Computed values

Q: What does DFT (r2SCAN) give for an In atom (bonded to 6 O; to 5 O without the defect; 3.56 Å from the defect) at an O vacancy holding two H (charge 0; as two H on metals; the missing O was bonded to 1 In and 3 Zn; nearest metals Zn at 2.0 Å, Zn at 2.1 Å, In at 2.4 Å, Zn at 2.6 Å and Zn at 2.6 Å) in a-In-Zn-O (cation ratio In:Zn = 1:5) (remark: such values missed their lab check, which had only other elements; a learned potential made the glass)?
A: The quadrupole coupling C_Q of ¹¹⁵In is 224 MHz and the field-gradient asymmetry η is 0.64.

Task: estimate the DFT (r2SCAN) result for a hydrogen–nitrogen defect pair (Hᵢ–N_O) in ferroelectric orthorhombic HfO₂ (charge -2, at a 4-fold site of O, C1 symmetry, local vibrational mode: the highest of 3).
Answer: harmonic wavenumber 1553 cm-1 and harmonic wavenumber (D in place of the defect's H) 1110 cm-1

Task: estimate the DFT (r2SCAN) result for F migration by the interstitial mechanism in CoSi (P213) (at the highest saddle for diffusion in three dimensions, F next to 2 Si and 2 Co) (remark: rough, from a coarse k-mesh).
Answer: relaxation volume 15.2 Å³

Task: estimate the scalar-relativistic LDA result for the Na + Ag system (two neutral atoms in free space) (energies in the center-of-mass system, classical scattering by the repulsive branch of the lowest state identified) (remark: not checked against measurements).
Answer: momentum-transfer cross section (at 100 eV) 3.48 Å², momentum-transfer cross section (at 300 eV) 2.05 Å², momentum-transfer cross section (at 1000 eV) 1.01 Å² and momentum-transfer cross section (at 3000 eV) 0.480 Å²

Q: What does a collision-limit estimate on r2SCAN-D4//PBE0-D3(BJ) give for the gas-phase reaction Fe(C6H6)(dmbd) → Fe(C6H6) + dmbd (dmbd: 2,3-dimethylbutadiene) (remark: not checked against measurements; the functionals disagree widely)?
A: The log10 of an upper bound on the high-pressure rate constant in s⁻¹ (200 °C) is -10.0, the log10 of an upper bound on the high-pressure rate constant in s⁻¹ (300 °C) is -4.8 and the log10 of an upper bound on the high-pressure rate constant in s⁻¹ (400 °C) is -1.1.

Task: estimate the DFT (r2SCAN) result for interstitial hydrogen in amorphous indium gallium oxide (In:Ga = 1:5) (defect charge -1, H bridging Ga and In at 1.53 and 2.19 Å respectively, H to nearest O 2.43 Å) (remark: a learned potential made the glass; this method's wavenumbers just missed their lab check).
Answer: highest harmonic wavenumber of H 2061 cm-1 and Bader charge of H -0.41 e

Q: What does PBE0-D3(BJ)//ωB97X-D3(BJ) give for the gas-phase dissociative electron attachment e⁻ + InMeF2 → InMeF + F⁻ (remark: not checked against measurements)?
A: The thermochemical threshold energy at 0 K is 1.39 eV.

Task: estimate the r2SCAN+rVV10//rev-vdW-DF2 result for the decomposition of adsorbed SiHCl₃ to adsorbed SiHCl₂ and adsorbed Cl on silicon-terminated TiSi(210) (indexed with b < c < a) (remark: not checked against measurements).
Answer: reaction energy (each species adsorbed separately) -0.57 eV